DFT results

hybrid DFT (HSE06) gives the (001) surface of Ta5WMo6 (space group Immm, #71) (20.3-Å-thick slab) an electron work function of 4.66 eV.
DFT (LDA) gives the (100) surface of TiFePt2 (space group I4/mmm, #139) (7.7-Å-thick slab) (remark: doubtful) an electron work function of 4.91 eV.
WC gives a freestanding sheet of Si2Te3 (remark: doubtful) an electron work function of 4.72 eV.
DFT-PBEsol predicts that the (110) surface of Ti2CrCo (space group Fm-3m, #225) (8.4-Å-thick slab) has an electron work function of 4.52 eV.
r2SCAN+D3(BJ) predicts that the (100) surface of ScPdAuAg (space group I-4m2, #119) (4.0-Å-thick slab) has an electron work function of 4.39 eV.
DFT-PBEsol gives the (100) surface of HfGa2 (space group Cmmm, #65) (5.9-Å-thick slab) an electron work function of 4.15 eV.
DFT-PBEsol predicts that a (100)-oriented slab of Zr3Ga3Al (roughly 10 angstroms thick, using the ordered phase's crystallographic axes, outermost aluminum atoms replaced by germanium) has an electron work function of 3.72 eV.
DFT-PBEsol gives the (001) surface of Ba2NiN2 (space group I4/mmm) (12.6 Å film) an electron work function of 1.48 eV.
hybrid DFT (HSE06) gives the (101) surface of Hf4CoAg (space group P4/mmm, #123) (9.1-Å-thick slab) (remark: doubtful) an electron work function of 3.15 eV.
hybrid DFT (HSE06) gives the (110) surface of ScPtPdIn (space group F-43m, #216) (6.9-Å-thick slab) an electron work function of 4.21 eV.
r2SCAN+SOC predicts that the (010) surface of Zr2Mo3Si4 (space group P2_1/c, #14) (6.7-Å-thick slab) has an electron work function of 3.65 eV.
DFT-PBEsol predicts that the (100) surface of BaNiRuGe2 (space group I-4m2, #119) (6.1-Å-thick slab) (remark: doubtful) has an electron work function of 3.46 eV.
hybrid DFT (HSE06) gives the (110) surface of Zr3Pd5 (space group P4/mmm, #123) (9.7-Å-thick slab) an electron work function of 3.98 eV.
DFT (LDA) predicts that the (010) surface of ordered Sc0.25In0.25Al0.5N (space group C2/m, #12) (7.6-Å-thick slab) has an electron work function of 4.51 eV.
DFT (LDA) gives the (100) surface of Sr2Ca2SbBiO (space group I4mm, #107) (7.1-Å-thick slab) an electron work function of 2.79 eV.
hybrid DFT (HSE06) gives the (11-20) surface of In4GaTe3Se2 (space group R-3m) (4.2 Å film) an electron work function of 4.66 eV.